diamond cubic Si in Fd-3m, Ge on Si's site next to Te on Si's site, charge +1, spin 1/2, about C3v symmetry, nucleus: Si with 3 Si at 2.33 to 2.34 Å and 1 Te at 2.64 Å, 4.39 Å from the atom with the most spin, mean of 3 alike by DD-PBE0 on HSE06 geometries (remark: probably depends on the cell's size; sensitive to the k-mesh) => integrated spin magnetization in the atom's Voronoi volume 0.078 electrons
monoclinic hafnium oxide in No. 14, pair made of a sulfur-on-oxygen substitution and an aluminum-on-hafnium substitution (SO–AlHf), charge 0, spin 1/2, on the O site with 3 Hf at a mean 2.08 Å, about C1 symmetry, nucleus: Al with 4 O at 1.76 to 2.09 Å and 1 S at 2.25 Å, part of the defect, 2.25 Å from the atom with the most spin by PBEsol on HSE06 geometries (remark: this charge is never the stable one) => e²qQ/h of ²⁷Al -7.17 MHz, integrated spin magnetization in the atom's Voronoi volume -0.002 electrons
protolytic elimination of HI from MoI4 + HCOOH to form Mo(HCOO)I3 in the gas phase by r²SCAN-D4//ωB97X-D3(BJ) (remark: the same calculation in ωB97M-V missed its lab check on transition metals' reaction enthalpies) => enthalpy change from reactants to products at 298 K 28.8 kJ mol⁻¹
amorphous In-Ga-Zn oxide (In:Ga:Zn = 1:2:1), Ga atom (bonded to 4 O at 1.82 to 1.85 Å) (the higher in coupling of 2 such), defect-free, quenched sample 6 by HSE06 on r²SCAN geometries (remark: such values missed their lab check; a learned potential made the glass) => ⁷¹Ga quadrupole coupling constant (C_Q) 19.1 MHz
amorphous InGaO_x (In/Ga = 2/1), In atom (bonded to 5 O at 2.06 to 2.24 Å), quenched, defect-free, sample ID 7 by DFT-r2SCAN (remark: such values missed their lab check, which had only other elements; a learned potential made the glass) => ¹¹⁵In NQCC (C_Q) 228 MHz, ηQ 0.82
decomposition of SiH2I2* to SiH2I* + I* over silicon-terminated tetragonal WSi2(112) with preadsorbed oxygen (12.9 atoms/nm²), surface cell area 1.24 nm² by r²SCAN+rVV10//rev-vdW-DF2 (remark: not checked against measurements; the surface itself rearranges; it may split as it lands; may include a further rebuilding of the surface) => reaction energy with each species adsorbed separately -0.03 eV
c-indium oxide, bromine-on-oxygen substitution (BrO), spin magnetic moments of 0 and 1 μB in charge states +3 and +2, respectively by HISS (remark: a lower electronic state was found; the host also self-traps holes; such barriers missed their lab check, and real ones can be far lower) => classical hole capture barrier at charge +2 from the configuration coordinate diagram 0.35 eV, nonradiative hole capture barrier in the Marcus approximation, charge state +2 before capture 0.25 eV
quartz-type germanium dioxide, migration of the antimony interstitial, path: the lowest for long-range travel along one line, charge +3 by DFT-r2SCAN (remark: a rival form or path lies close; not checked against measurements) => ΔP_min, lowest principal value of the transition-state elastic dipole tensor less the orientational average of the ground-state one (P > 0 for expansion) -2.4 eV, ΔP2 (ΔP1 ≤ ΔP2 ≤ ΔP3), principal values of the saddle-point elastic dipole minus the orientation-averaged ground-state dipole, positive = expansive 1.7 eV, largest eigenvalue of ΔPij = Pij(saddle) − ⟨Pij(ground state)⟩ averaged over orientations (positive for lattice expansion) 2.7 eV
amorphous InGaO_x (In/Ga = 1/2), O atom (bonded to 2 In and 1 Ga; 3.75 Å from the defect) at an O vacancy (charge +2; the missing O was bonded to 1 In and 2 Ga; nearest metals Ga at 2.4 Å, In at 2.5 Å, Ga at 2.5 Å, In at 3.1 Å and Ga at 3.6 Å) by DFT-r2SCAN (remark: such values missed their lab check; a learned potential made the glass; includes a lasting rearrangement of the glass) => ¹⁷O C_Q 5.39 MHz, ηQ 0.79
monoclinic zirconia, tellurium-on-oxygen substitution (TeO), charge +1, spin 1/2, on the O site with 3 Zr at a mean 2.09 Å, about C1 symmetry, nucleus: O with 3 Zr at 2.11 to 2.37 Å and 1 Te at 2.40 Å, 2.4 Å from the atom with the most spin by DFT-HSE06 (remark: this charge is never the stable one) => ¹⁷O isotropic hyperfine coupling constant -59.3 MHz, axial component of the ¹⁷O hyperfine tensor, (A∥ − A_iso)/2 -25.5 MHz, nuclear quadrupole coupling constant of ¹⁷O 1.96 MHz, quadrupolar asymmetry parameter ηQ 0.60, integrated spin magnetization in the atom's Voronoi volume 0.157 electrons, local s-channel spin population (PAW-sphere projection) 0.008 electrons
amorphous GaZnO_x (Ga/Zn = 1/2), O atom (bonded to 2 Ga and 2 Zn; 3.15 Å from the defect) at an O vacancy (charge 0; the missing O was bonded to 2 Ga and 1 Zn; nearest metals Zn at 1.5 Å, Ga at 1.9 Å, Ga at 2.4 Å, Zn at 3.2 Å and Zn at 3.4 Å) by LAK on r²SCAN geometries (remark: such values missed their lab check; a learned potential made the glass) => ¹⁷O C_Q 2.07 MHz
alpha-alumina in No. 167, vanadium-on-aluminum substitution, +2 charge state, 1 × 10²⁰ defects per cm³, excluding scattering by free carriers, isotropic average by HSE06 (partly with r²SCAN force constants) + T-matrix and Boltzmann transport (remark: the same calculation in r2SCAN missed its lab check on dopants that give free carriers; the defect's scattering is probably a little low) => lattice thermal conductivity suppression (1 − κL/κL,0) at 300 K 18 %, increase in thermal resistivity at 300 K 5.7 m K/kW
bare rutile SnO2(110), ordered monolayer of the thiol C11H24S (R-SH → RS* + H*, R = undecyl, H* on a surface anion), 4.66 molecules per nm², 2 per cell by optB88-vdW on rev-vdW-DF2 geometries (remark: this kind of calculation missed its lab check; sensitive to the slab's thickness; such changes were mostly too negative; may be far off, as the layer closes the slab's gap) => work function change upon coating (vacuum level shift, no band bending) -2.57 eV
RuO2 in P42/mnm, interstitial B, most stable site, B next to 4 O, B taken from B2H6 with release of H2 by r²SCAN+rVV10 on rescaled r²SCAN geometries (remark: not checked against measurements; run without spin, though r2SCAN would give the crystal moments) => energy of solution ΔE_sol (ZPE not included) -1.98 eV, solution energy with zero-point vibrational energy (ZPVE) evaluated at the r2SCAN level -2.27 eV
the aqueous reaction HF + AlCl2(PH2)(H2O) → PH3 + AlFCl2(H2O), undissociated molecules at 1 mol/L in pure water, no explicit solvent by r²SCAN-D4/SMD//B3LYP-D4 (remark: checked against only a few measurements; the continuum hydrates HF too weakly) => reaction Gibbs energy ΔrG at 25 °C -142.6 kJ mol⁻¹
half-monolayer O on Mo(110), (2×1) structure with O in threefold-coordinated hollow sites, one impact of a neutral 50 eV Ar atom, incident at 75° from the normal, on a line that passes 1.74 Å from O 1.1 Å above the top and 1.92 Å from O 1.1 Å above the top, slab at 0 K, at the moment of the greatest force on the projectile by PBEsol on r²SCAN geometries (remark: not checked against measurements; one trajectory, not a mean) => system potential energy measured from that of the unperturbed target and the free projectile 6.79 eV